According to hybrid DFT (HSE06), Ca₃EuP₂Br₂ (Pm, No. 6) has a largest on-site spin moment of 6.714 μB. At the PET-OMat-S (machine-learned potential) level, a neutral Hf vacancy in HfPt2Si2 (I4/mmm) (25-atom cell, from the pure elements) (remark: doubtful: it relaxed to a cell whose proportions differ from the given one's by over 8%) shows a formation energy of 2.14 eV. At the DFT-PBEsol level, IrAu2Zn5 (I4/mmm) shows an E_f of -0.20 eV atom⁻¹. According to HISS, a neutral Mg interstitial in SrMg4AgZn2 (R-3m) (32-atom cell) has a density of states N(E) averaged over approximately EF ± 0.4 eV of 0.340 states/eV per atom. At the hybrid DFT (HSE06) level, a neutral aluminum vacancy defect (12-fold site) in PdAl₆Ge₂ (P31m, No. 157) (27 atoms/cell) shows a density of states N(E) averaged over approximately EF ± 0.4 eV of 0.220 states/eV per atom. According to hybrid DFT (HSE06), the (110) Hf₂Nb₂Zn surface (I4/mmm, No. 139) (4.7 Å thick film) has a density of states N(E) averaged over approximately EF ± 0.2 eV of 0.673 states/eV per atom. At the SCAN level, Ta₂NiPtSi₂ (P-4m2, No. 115) shows a density of states N(E) averaged over approximately EF ± 0.4 eV of 0.836 states/eV per atom. At the hybrid DFT (HSE06) level, tellurium incorporated on the selenium sublattice (next to 1 Ga) in LaGaSe₂ (Pm, No. 6) (dopant: Te, 12.5%) shows a cell parameter a of 4.252 angstrom, a b-axis length of 4.309 angstrom, a unit-cell edge length c of 5.920 angstrom, an avg. dopant–NN distance of 2.625 angstrom and a relative change in mean atomic volume of 2.857 %.